- Y16Hf15GeO56 (R-3m): r2SCAN mass density 7.43 g/cc, energy relative to competing phases 33 meV atom⁻¹, atomization energy per atom 7.46 eV per atom
- trigonal Cu2PbSiS4 (P3221, No. 154): r²SCAN+rVV10 mass density 5.17 g/cc, energy relative to competing phases 14 meV atom⁻¹, atomization energy per atom 4.14 eV per atom [observed: Cu2PbSiS4 (α, trigonal): density 5.0664 g/cm³ (calculated from X-ray cell)]
- triclinic Pt4Pd5Mg2 (P-1, No. 2): r2SCAN mass density 13.52 g/cc, energy relative to competing phases 33 meV atom⁻¹, atomization energy per atom 4.63 eV per atom, density of states at the Fermi energy 0.98 per eV per atom
- Sc4Se3S (Cmmm): r²SCAN+rVV10 mass density 4.77 g/cc, energy relative to competing phases 36 meV atom⁻¹, atomization energy per atom 5.43 eV per atom, density of states at the Fermi energy 0.49 per eV per atom
- HfTi15N16 (Im-3m): r2SCAN mass density 6.03 g/cc, energy relative to competing phases 8 meV atom⁻¹, atomization energy per atom 6.72 eV per atom, density of states at the Fermi energy 0.35 per eV per atom
- tetragonal TiCaO3 (I4/mcm, No. 140): r²SCAN+rVV10 mass density 4.07 g/cc, energy relative to competing phases 19 meV atom⁻¹, atomization energy per atom 6.63 eV per atom [observed: TiCaO3 (perovskite, Pnma): density 4 g/cm³ (specific gravity)]
- hexagonal Ir3DyB2 (P6/mmm, No. 191): r2SCAN mass density 15.80 g/cc, energy relative to competing phases 5 meV atom⁻¹, density of states at the Fermi energy 0.28 per eV per atom
- rhombohedral Sc2GeTe4 (R-3m, No. 166): r2SCAN mass density 5.31 g/cc, energy relative to competing phases 79 meV atom⁻¹, atomization energy per atom 3.97 eV per atom
- hexagonal Be2ZnBaO4 (P-62c, No. 190): r2SCAN mass density 4.89 g/cc, energy relative to competing phases 41 meV atom⁻¹, atomization energy per atom 5.37 eV per atom
- triclinic GaPd8Ca7Te8O48 (P1, No. 1): r2SCAN mass density 5.46 g/cc, energy relative to competing phases 35 meV atom⁻¹, atomization energy per atom 4.29 eV per atom
- TiCoGa (P-62m): r2SCAN mass density 7.27 g/cc, energy relative to competing phases 47 meV atom⁻¹, atomization energy per atom 4.55 eV per atom, density of states at the Fermi energy 0.51 per eV per atom
- tetragonal TaHf2Si2 (P4/mbm, No. 127): r2SCAN mass density 11.54 g/cc, energy relative to competing phases -27 meV atom⁻¹, atomization energy per atom 6.84 eV per atom, density of states at the Fermi energy 0.31 per eV per atom
- monoclinic Rb4TlBiI10O30 (C2, No. 5): r2SCAN mass density 5.21 g/cc, energy relative to competing phases 9 meV atom⁻¹, atomization energy per atom 2.98 eV per atom
- tetragonal CdCo2Lu3 (P4/mmm, No. 123): r2SCAN mass density 10.52 g/cc, energy relative to competing phases 2 meV atom⁻¹, atomization energy per atom 4.19 eV per atom, density of states at the Fermi energy 0.48 per eV per atom
- α-quartz-type FePO4 (P3121): r²SCAN+U mass density 3.02 g/cc, energy relative to competing phases 16 meV atom⁻¹ [observed: density 3.05 g/cm³ (α, trigonal, 298 K, average of several determinations, X-ray crystal structure)]
- stannite Cu2HgGeS4 (I-42m): r2SCAN mass density 5.52 g/cc, energy relative to competing phases -1 meV atom⁻¹, atomization energy per atom 3.37 eV per atom [observed: density 5.5339 g/cm³ (low-temperature tetragonal, calculated from X-ray cell)]